DFT results

1. IrCuZnSn [I-4m2]: r2SCAN+SOC V/N 15.0 A^3/atom
2. Al4GeO8 [No. 12], under uniaxial strain of -2% in the [100] direction: r²SCAN V/N 9.8 A^3/atom
3. Ca2LaNbO6 [No. 12]: vdW-DF2 V/N 15.3 A^3/atom
4. Ge3Si [No. 51]: GGA-PBEsol V/N 22.0 A^3/atom
5. Mg2SSeTe2Zn2 [No. 6]: PET-MAD-S 1.6 (machine-learned potential) V/N 26.6 A^3/atom
6. Ga3Mg2SiY6 [No. 107]: r²SCAN V/N 24.0 A^3/atom
7. CdHg3Te4 [No. 160], at 0.5 gigapascals: Stillinger-Weber (force field) V/N 33.4 A^3/atom
8. Cu6ScZr [No. 123]: GGA-PBEsol V/N 14.3 A^3/atom
9. Cl6LiRbSn [No. 149]: r2SCAN+D3(BJ) V/N 29.2 A^3/atom
10. F6LiMoRb2 [No. 225]: HSE V/N 14.8 A^3/atom
11. GaInN4Sc2 [No. 160]: rev-vdW-DF2 V/N 11.4 A^3/atom
12. InO3Sb [No. 160], at 6 gigapascals: r2SCAN+rVV10 V/N 14.5 A^3/atom